Compound & Symmetry & Case & Theory & Remark & Specific surface energy [J/m2] \\
\hline
Al1 Pd4(001) surface & #198 & 6.6 Å thin film & PET-MAD-S 1.6 (machine-learned potential) & - & 1.69 \\
Ba1 Fe1 La1 O4(100) surface & #107 & 9.4 Å thin film & r²SCAN & - & 0.97 \\
Co1 Cu2 Ni1(11-20) surface & #187 & 4.9 Å thin film & r²SCAN & - & 2.18 \\
GaAlPAs & P3m1 & (11-20) surface, 5.9 Å film & r²SCAN & - & 0.84 \\
Ni4 Si2 Zr3(10-10) surface & #189 & 10.9 Å thin film & r²SCAN & - & 2.27 \\
Cu3 Sn1(0001) surface & #194 & 4.2 Å thin film & LDA & doubtful: it includes the strain energy of another functional's geometry & 1.27 \\
Pd1 Sc2 Zr1(110) surface & #123 & 4.6 Å thin film & r2SCAN+SOC & - & 1.28 \\
LaCuAlSi2 & I-4m2 & (100) surface, 4.1 Å film & PET-OMat-S (machine-learned potential) & - & 1.05 \\
Ag2 Ge1 S2 Te1(100) surface & #44 & 6.2 Å thin film & SevenNet-0 (machine-learned potential) & - & 0.16 \\
In3Al2P5 & Cm & (010) surface, 8.1 Å film & vdW-DF3-opt1 & doubtful: it includes the strain energy of another functional's geometry & 0.87 \\
Mn1 Ru3 V2(101) surface & #123 & 11.3 Å thin film & GGA-PBEsol & not the ground state & 3.01 \\
Ti2Mo5 & R-3m & (0001) surface, 6.4 Å film & r²SCAN & - & 3.55 \\